First-principles data

We ran HSE06 on Si on Zr's site next to Si on Zr's site in monoclinic ZrO2 (P21/c) (remark: a level of Si_Zr–Si_Zr may be missing) and found that its metastable transition level below conduction band (0/-1) is 0.15 eV.